Within HSE06 on r²SCAN geometries, a Zn atom (bonded to 4 O at 1.89 to 2.11 Å) in amorphous oxide with a metal composition of In:Ga:Zn = 4:2:3 (undefected host, quenched structure no. 3) (remark: such values missed their lab check; a learned potential made the glass; the sign means little, as η is near 1) is found to have an electric quadrupole interaction constant C_Q(⁶⁷Zn) of -26.2 MHz. Within HSE06 on r²SCAN geometries, a Zn atom (bonded to 4 O; 2.47 Å from the defect) at interstitial H (charge +1; as a hydroxyl; nearest metals Ga at 2.3 Å, Zn at 2.5 Å, In at 2.6 Å, Ga at 2.8 Å and Zn at 3.4 Å) in a-InGaZnO₄ at a low density of 5.24 g/cm³ (remark: such values missed their lab check; a learned potential made the glass; includes a lasting rearrangement of the glass) is found to have an electric quadrupole interaction constant C_Q(⁶⁷Zn) of -14.1 MHz. A Zn atom (bonded to 4 O; 2.91 Å from the defect) at interstitial H (charge -1; as H on metal; nearest metals In at 2.1 Å, In at 2.2 Å, In at 2.2 Å, In at 2.9 Å and Zn at 2.9 Å) in amorphous oxide with a metal composition of In:Ga:Zn = 5:1:6 was studied in r2SCAN meta-GGA (remark: such values missed their lab check; a learned potential made the glass; usually not the lowest form at this charge), where its electric quadrupole interaction constant C_Q(⁶⁷Zn) equals 13.6 MHz and its EFG tensor asymmetry equals 0.16. A Zn atom (bonded to 4 O; 3.81 Å from the defect) at interstitial H (charge -1; as a hydroxyl; nearest metals Zn at 2.5 Å, In at 2.5 Å, Zn at 2.6 Å, Zn at 2.6 Å and In at 2.7 Å) in amorphous oxide with a metal composition of In:Ga:Zn = 1:1:4 was studied in LAK on r²SCAN geometries (remark: such values missed their lab check; a learned potential made the glass; it may ionize in a larger cell; metals trap two of the electrons, and in HSE06 such forms are almost never as stable as charge +1; includes a lasting rearrangement of the glass), where its electric quadrupole interaction constant C_Q(⁶⁷Zn) equals -25.4 MHz.